Computed values

SevenNet-0 (machine-learned potential) run on NbMoSn2S8 (No. 25), Ti_Sn center (site 2 of 2), 1 of 4 replaced (remark: doubtful: it includes the strain energy of another functional's geometry) finished: substitution energy = -3.39 eV
r²SCAN run on β-cristobalite silica (No. 122), Pd_Si center, 1 of 16 replaced finished: total magnetic moment per cell = 2 Bohr magnetons, maximum spin magnetic moment on a single atom = 0.838 Bohr magnetons
MACE-MPA-0 (machine-learned potential) run on strontium metasilicate (SrSiO3) (No. 33), (010) surface plane, 16.9 Å thick layer finished: E_surf = 0.66 J m⁻²
DFT-LDA run on (10-10) Y3NiCu2Al3 surface (No. 189), 12.0 Å thick layer (remark: doubtful: it includes the strain energy of another functional's geometry) finished: E_surf = 1.77 J m⁻²
DFT-LDA run on IrB3 (P63/mmc), neutral Ir vacancy, 32-atom cell, Ir-rich (remark: doubtful: it includes the strain energy of another functional's geometry) finished: formation energy = 1.08 eV
HSE run on Na2CdPbO4 (P2/m), neutral Na vacancy (site 2 of 2), 32-atom cell finished: theoretical largest gap near EF = 1.483 eV, theoretical ε(lowest unoccupied) − ε(highest occupied) = 0.024 eV, total magnetic moment per cell = 1 Bohr magnetons, maximum spin magnetic moment on a single atom = 0.140 Bohr magnetons
HSE run on CdHg5Se2Te4 (No. 8), neutral V_Te center (site 1 of 4), 36 atoms per supercell, pure elements as reference (remark: doubtful: it includes the strain energy of another functional's geometry) finished: formation energy = 1.35 eV
HSE run on (110) Ag2PdO2 surface (No. 12), 5.6 Å thick layer finished: ionisation energy = 6.10 eV
r2SCAN-L run on n = 2 Ruddlesden–Popper Sr3Ti2O7, H_O center (site 2 of 3), 1 of 14 replaced (remark: doubtful: the moment doesn't fit the electron count, so bands are partly filled on this k-mesh) finished: total magnetic moment per cell = 0.750 Bohr magnetons, maximum spin magnetic moment on a single atom = 0.194 Bohr magnetons
r²SCAN run on Rb3KS2 (No. 115), Br_S center, 1 of 8 replaced finished: lattice parameter along the a axis = 5.508 Å, c-axis length = 7.789 Å, average bond length at the dopant site (8 nearest neighbors) = 3.566 Å, volume change per atom = 4.078 %
r2SCAN+SOC run on Mg3Ag3Sn (P63/m), neutral Mg vacancy, 28-atom cell finished: DOS within ~0.4 eV of EF = 0.277 states/eV per atom
r²SCAN run on (001) Hf2Au8Zn surface (No. 71), 19.0 Å thick layer finished: mean nearest-neighbour (NN) spacing = 2.705 Å, geometric slab thickness excluding atomic radii = 17.26 Å, shortest interatomic distance d_min = 2.532 Å
GGA-PBEsol run on TiMn2Pt (No. 123), neutral V_Pt center, 32 atoms per supercell, pure elements as reference finished: formation energy = 3.94 eV
GGA-PBEsol run on Ca2NiN2 (No. 139) (remark: doubtful: it relaxed to a cell whose proportions differ from the given one's by over 8%) finished: maximum spin magnetic moment on a single atom = 0.943 Bohr magnetons
r2SCAN+rVV10 run on CaNi4Ga8 (No. 12), Al_Ni center, 1 of 8 replaced finished: DOS within ~0.4 eV of EF = 0.313 states/eV per atom
GFN1-xTB (tight binding) run on ZrMoS4 (No. 164) (remark: doubtful: it relaxed to a cell whose proportions differ from the given one's by over 8%) finished: DOS within ~0.4 eV of EF = 0.248 states/eV per atom
WC run on NaLiPb2S3 (Cm) finished: volume per atom = 25.7 A^3/atom
MS1 run on Sc2InN (Cmcm), (001) surface, 9.0 Å film (remark: doubtful: it includes the strain energy of another functional's geometry) finished: E_surf = 1.04 J m⁻²
r²SCAN run on HfZr5In4 (P4/mmm), (110) surface, 6.6 Å film finished: mean nearest-neighbour (NN) spacing = 3.091 Å, geometric slab thickness excluding atomic radii = 4.664 Å, shortest interatomic distance d_min = 3.009 Å
WC run on Zr3As2 (No. 62) finished: DOS within ~0.4 eV of EF = 0.554 states/eV per atom
HSE12s run on MnNiCu2 (I4/mmm), (100) surface, 7.0 Å film finished: theoretical bandgap = 0.00 eV
HSE run on Ti2MoGa2 (P4/mbm) finished: DOS within ~0.2 eV of EF = 0.478 states/eV per atom
GGA-PBEsol run on Y2Sc2CSb2 (No. 139), Ge_Sb center, 1 of 10 replaced finished: substitution energy = 0.33 eV
HSE run on TaWAs2 (No. 31) finished: theoretical bandgap = 0.00 eV
r²SCAN run on Ca3Ag2Zn (No. 123) finished: lattice parameter along the a axis = 3.667 Å, c-axis length = 11.10 Å, mass density = 4.466 g cm⁻³, mean nearest-neighbour (NN) spacing = 3.177 Å, shortest interatomic distance d_min = 3.164 Å
HSE run on MgZr2, (10-11) surface slab, ~14 Å thick, outermost Mg replaced by Ca finished: vacuum work function = 3.46 eV
SevenNet-l3i5 (machine-learned potential) run on BaGe7As12 (No. 148) finished: elastic modulus C44 = 10.48 GPa, highest Γ-point phonon frequency of the simulation cell = 221.7 cm⁻¹, VRH Poisson's ratio = 0.300, polycrystalline P-wave velocity = 2.858 km/s, speed of sound (shear waves, polycrystal) = 1.529 km/s, Debye characteristic temperature from elastic data = 172.6 K
r²SCAN run on PuO2 (Fm-3m), neutral Li interstitial, 24-atom cell (remark: doubtful) finished: spin polarisation near the Fermi level = 100 %
HSE run on Ga3PAsSb (No. 4), Te_Sb center, 1 of 8 replaced finished: theoretical largest gap near EF = 0.965 eV, theoretical ε(lowest unoccupied) − ε(highest occupied) = 0.000 eV
rVV10 run on Ta3WSe8 (No. 8), 2D sheet, thickness 1 layer finished: theoretical bandgap = 0.00 eV
HSEsol run on MgY2S4 (No. 36) finished: theoretical largest gap near EF = 2.131 eV, theoretical ε(lowest unoccupied) − ε(highest occupied) = 2.131 eV; vs experiment: MgY2S4 (phase not stated): band gap 2.38 eV (monoclinic)
r2SCAN+rVV10 run on Ca2RuSi2 (C2/m), (010) surface, 6.4 Å film finished: DOS within ~0.2 eV of EF = 0.471 states/eV per atom